Computed values

| Crystal | Space group | System | Functional | Remark | Result |
|---|---|---|---|---|---|
| CaWO4 | P2/c | (010) surface, 17.3 Å film | HSE12+SOC | - | ionization potential 8.39 eV |
| CsNaHgTe2 | I-4m2 | (100) surface, 7.1 Å film | r2SCAN | - | surface energy 0.32 J/m2 |
| GaHg2CuTeS3 | Cm | - | PBEsol+D3(BJ) | doubtful: it includes the strain energy of another functional's geometry | enthalpy of formation -0.34 eV per atom |
| Zn6Au2CuTa3 | Cmmm | - | r2SCAN | - | density of states N(E) averaged over approximately EF ± 0.4 eV 0.345 states/eV per atom; Hill-averaged shear modulus GH 57.66 GPa; modulus of elasticity (Hill average) 153.5 GPa; ΔE_mix vs. P4/mmm TaCuZn2 and P4/mmm TaAuZn2 -4.883 meV per atom; Hill-averaged Poisson ratio 0.331; speed of sound (longitudinal, polycrystalline) 4.247 km/s |
| ZrHf3Sb2As2 | P3m1 | neutral Sb vacancy (next to 6 Hf), 32-atom supercell | PBEsol | - | density of states N(E) averaged over approximately EF ± 0.4 eV 0.386 states/eV per atom |
| AuTaHf | P4/nmm | (100) surface, thickness t = 8.6 Å | HSE06 | - | density of states N(E) averaged over approximately EF ± 0.2 eV 0.618 states/eV per atom |
| FeIr7 | I4/mmm | Mn substituting for Fe, 1 in 4 | HSEsol | - | density of states N(E) averaged over approximately EF ± 0.4 eV 0.586 states/eV per atom; spin polarisation of the electronic states near the Fermi level -2.85 %; maximum local spin moment 4.071 Bohr magnetons |
| Ti2HfN2 | Immm | (010) surface, thickness t = 6.1 Å | HSE12s+SOC | - | vacuum work function 2.87 eV |
| Pb5Sn3SSe7 | Pm | neutral Se-on-Pb antisite (site 2 of 5), 32-atom cell, from the pure elements | PET-MAD-S 1.6 (machine-learned potential) | - | E_f 2.15 eV |
| ordered Sn0.5Ge0.5O2 | C2/m | (001) surface, thickness t = 22.3 Å | LDA | - | computed band-gap energy 2.22 eV |
| Al2Cu3Y2 | C2/m | - | r2SCAN | - | average distance d_avg from Al to the 5 nearest atoms 2.586 Å |
| Ba5Cr5O14 | P-3m1 | S substituting for O (2-fold site), 1 in 14 | r²SCAN+rVV10 | not the ground state | net spin magnetisation per cell 12 Bohr magnetons; maximum local spin moment 2.445 Bohr magnetons |
| Zr2Si | I4/mcm | Ba substituting for Zr, 1 in 16 | HSE06 | doubtful: it includes the strain energy of another functional's geometry | ΔE_sub 4.51 eV |
| CuSrO2 | - | (100) surface slab, ~9 Å thick, outermost Cu replaced by Zn | PBEsol | - | vacuum work function 2.79 eV |
| SrAu3Zn2 | P6/mmm | - | HSE06 | - | bulk modulus 82 GPa |
| Ni2Fe | P-62m | (10-10) surface, thickness t = 11.7 Å | HSE06 | doubtful: the cells may be in different spin or electronic states, so their differences needn't come from the stated change | density of states N(E) averaged over approximately EF ± 0.2 eV 0.342 states/eV per atom; spin polarisation of the electronic states near the Fermi level -30.98 %; maximum local spin moment 3.346 Bohr magnetons |
| Ni8Y3La | Cm | neutral Ni vacancy (site 3 of 4), 36-atom host supercell, chemical potentials taken from the elemental phases | HSE06 | doubtful: it includes the strain energy of another functional's geometry | E_f 1.81 eV |
| Al4P2AsSb | I-4 | substitutional Si impurity at the P site (site 1 of 2), on 1 of 8 sublattice sites | r2SCAN | doubtful | net spin magnetisation per cell 0.332 Bohr magnetons; maximum local spin moment 0.060 Bohr magnetons |
| Hf5Ga2C3 | C2/m | neutral Ga vacancy, 30-atom cell, from the pure elements | r2SCAN | - | E_f 2.92 eV |
| geikielite (TiMgO3) | R-3 | substitutional Co impurity at the Ti site, on 1 of 8 sublattice sites | HSE06 | - | unit-cell parameter a 5.038 Å; length of lattice vector c 13.86 Å; doped-site bond distance d_avg, averaged over the 6 nearest neighbours 1.976 Å; change in average atomic volume -0.235 % |
| Pd6LaTe2 | I4mm | (100) surface, thickness t = 6.2 Å | r2SCAN | - | surface energy 0.94 J/m2 |
| Al3Ni7 | C2/m | (010) surface, thickness t = 3.6 Å | WC | - | vacuum work function 4.50 eV |
| CuGeNO | Pmc21 | - | r2SCAN | doubtful | directional harmonic mean hole mass ⟨1/mh*⟩⁻¹ 1.132 m_0 |
| AlScGe | I4/mmm | - | PET-OMat-S (machine-learned potential) | - | mean atomic volume 18.2 Å^3/atom |